compound  space group  functional  K_0 [GPa]
Cs3(PF6)2I  No. 167  r2SCAN+rVV10  15
Cr4AlB4  No. 71  r²SCAN  273
YbAg8  I4/mmm  r²SCAN  86
Sr3CaSi2S8  No. 1  r²SCAN  35
ZnNiF6  R-3  r2SCAN+U  48
Na2MgH4  No. 64  r2SCAN+rVV10  32
BaSiF6  R-3m  r2SCAN+rVV10  68
CeCo4B4-type YRh4B4  -  r²SCAN  243